Computed values

crystal, system, method, remark, result
amorphous HfO2 with 6.7 OH per nm², "reaction O-[C6H12BO2]* + Hf(NMe2)4 → O-Hf(NMe2)3* + [C6H12BO2]NMe2 (Hf(NMe2)4 = tetrakis(dimethylamido)hafnium) at a full inhibitor layer of pinacolborane (bound by HBpin + H* → BC6H12O2* + H2; 3.3 per nm²), 1.19 nm² cell, gas at 10 Pa", transition-state theory on rev-vdW-DF2//r2SCAN+rVV10, "not checked against measurements; from a constrained structure, not a true saddle; one patch of a glass that a learned potential made; with estimated vibrations", log10 of the forward rate constant from the adsorbed state (s⁻¹) at 250 °C -60.5
bare TiN(100) slab, "Mo(CO)6 adsorbed on a full inhibitor layer of butyltrihydroxysilane (bound by Si(nBu)(OH)3 → SiC4H11O3* + ½ H2; 5.6 per nm²), less one molecule per cell,, 1.78 nm² of surface per supercell", transition-state theory on r2SCAN+rVV10, not checked against measurements; its electronic state is in doubt; with estimated vibrations, kB T² d ln k_des/dT for molecular desorption at 250 °C 0.51 eV; log10(A_des / s⁻¹) for molecular desorption at 250 °C 16.4; log10 k_des (k_des in s⁻¹) for desorption of the intact molecule at 150 °C 10.3; log10 k_des (k_des in s⁻¹) for desorption of the intact molecule at 250 °C 11.5; log10 k_des (k_des in s⁻¹) for desorption of the intact molecule at 350 °C 12.2